When Cd$_2$VO$_3$(PO$_4$) (P2$_1$) is calculated with r2SCAN+U, the bulk modulus K is 50 GPa.

When V$_6$Ge$_2$B (P$\bar{6}$2m) is calculated with r2SCAN meta-GGA, the bulk modulus K is 193 GPa.